Calculated properties

PET-MAD-S 1.6 (machine-learned potential) predicts that cubic LaAu5 (F-43m) (remark: without LO-TO splitting) has a top zone-centre optical mode of 192 cm^-1. r2SCAN+D3(BJ) gives monoclinic Y2InSc3O6 (C2/m) an average DOS within approximately ±0.4 eV of the Fermi level of 0.315 states/eV per atom and a formation energy referenced to the R-3m phases of YScO2 and InScO2 of 23.65 meV atom⁻¹. PET-OMat-S (machine-learned potential) gives hexagonal TiNb5N6 (P-62m) a cell volume per atom of 10.7 A^3/atom. hybrid DFT (HSE06) gives cubic RbK2Bi (Fm-3m) a ρ of 3.727 g cm⁻³, an average nearest-neighbor distance of 3.778 Å, a unit cell dimension a of 8.725 Å and an avg. NN distance at the K site (8 neighbors) of 3.778 Å. hybrid DFT (HSE06) predicts that alpha-Ti (P63/mmc) (+3% shear strain between [11-20] and [1-100]) has a calculated electronic band gap of 0.00 eV. Measurements on unstrained Ti (P63/mmc) find a band gap of 0 eV (a metal, no gap). hybrid DFT (HSE06) predicts that MgCd2HgSe4 (P3m1) (on the lattice of MgCd2HgS4) has a calculated electronic band gap of 1.49 eV. hybrid DFT (HSE06) gives Ba4SiGe3O12 (P1) a formation energy per atom of -2.54 eV per atom. PET-MAD-S 1.6 (machine-learned potential) gives cubic La7In (Fm-3m) an elastic stiffness constant C11 of 23.89 GPa, an elastic stiffness constant C12 of 30.62 GPa and an elastic stiffness constant C44 of 14.03 GPa. DFT (r2SCAN) predicts that orthorhombic ordered SnMgS1.5Se0.5 (Pmm2) has a harmonic mean of the directional hole effective masses of 0.508 m₀. MGGAC predicts that cubic Ba4Po3S (Pm-3m) has an average electron effective mass of 0.39 m₀. DFT (PBEsol) gives AgCuZnSiTe3Se (P1) a cell volume per atom of 26.0 A^3/atom. DFT (PBEsol) predicts that tetragonal ordered ZnS0.25Se0.75 (I-42m) (+2% uniaxial deformation along [001]) (remark: without LO-TO splitting) has a top zone-centre optical mode of 296 cm^-1. DFT-LDA predicts that orthorhombic HfV3N4 (Pmm2) (remark: doubtful: it includes the strain energy of another functional's geometry) has a formation energy per atom of -1.56 eV per atom. optB86b-vdW predicts that tetragonal ordered Mg0.5Zn0.5Y2ScN (I4/mmm) has a formation energy per atom of -0.90 eV per atom. DFT (r2SCAN) gives orthorhombic ordered Sr0.5Ca0.5Ir2Ge2 (Cmmm) (under biaxial strain of +1% in the (001) plane) a unit cell dimension a of 5.969 Å, a unit-cell edge length b of 10.66 Å, a lattice parameter c of 5.885 Å, a ρ of 10.52 g cm⁻³, an average nearest-neighbor distance of 2.618 Å and a smallest first-neighbour distance of germanium of 2.460 Å. DFT (r2SCAN) predicts that Ba3SrGe2Te8 (Pm) has a formation energy per atom of -1.22 eV per atom. DFT (r2SCAN) gives hexagonal ScAg2Al3 (P6/mmm) (fixed ScCu2Al3 cell) (remark: without LO-TO splitting) a top zone-centre optical mode of 547 cm^-1. DFT (PBEsol) gives HfZrSn2Te8 (I-4m2) an average DOS within approximately ±0.4 eV of the Fermi level of 0.390 states/eV per atom. r2SCAN-L predicts that monoclinic ordered Pt3Si0.5Ge1.5 (C2/m) (remark: doubtful: it includes the strain energy of another functional's geometry) has a formation energy per atom of -0.40 eV per atom. DFT (r2SCAN) gives Ti2TaNb3 (Cmmm) (remark: without LO-TO splitting) a top zone-centre optical mode of 215 cm^-1. vdW-DF-cx gives tetragonal VP (I41md) (fixed WP cell) an average DOS within approximately ±0.2 eV of the Fermi level of 0.348 states/eV per atom and a mean magnitude of the group velocity on the Fermi surface of 2.163 10⁵ m/s. HSE06+D3(BJ) gives trigonal TaV2S5Se (P3m1) a spin polarization ratio near the Fermi energy of -10.90 % and a largest local spin magnetic moment μ_spin of 1.105 Bohr magnetons. r2SCAN+rVV10 predicts that CrGa2S4 (P-3m1) has a cell volume per atom of 20.2 A^3/atom. hybrid DFT (HSE06) predicts that tetragonal CuAg (I41/amd) has a cell volume per atom of 15.0 A^3/atom. hybrid DFT (HSE06) predicts that rhombohedral BaAsO3 (R3m) has a formation energy per atom of -1.86 eV per atom. SOGGA predicts that orthorhombic CuAg2 (Fmmm) (remark: doubtful: the cells may differ in a second way, such as a distortion that only some of them made, so their differences needn't come from the stated change) has an average DOS within approximately ±0.4 eV of the Fermi level of 0.273 states/eV per atom. SevenNet-l3i5 (machine-learned potential) gives rhombohedral BaSr2Y4O9 (R3) a cell volume per atom of 16.9 A^3/atom. DFT (PBEsol) gives LiRuBr6 (R-3) (remark: not the ground state; doubtful) a formation energy per atom of -0.65 eV per atom. DFT (PBEsol) predicts that rhombohedral TiSi5C6 (R3) has a static dielectric constant κ of 14.1. DFT (PBEsol) gives Ca2Hf3O8 (C2/m) (+0.75% shear strain between [100] and [010]) (remark: without LO-TO splitting) a top zone-centre optical mode of 648 cm^-1. AM05 gives Ba2AlVO6 (Fm-3m) a formation energy per atom of -2.96 eV per atom. DFT (r2SCAN) gives cubic ordered Sc0.75Al0.25N (Pm-3m) (under biaxial strain of +3% in the (001) plane) a cell volume per atom of 11.3 A^3/atom.